Calculated properties

PBE run on gallium aluminum antimonide (Ga5AlSb6) in C222 finished: mean atomic volume = 30.1 Å³ per atom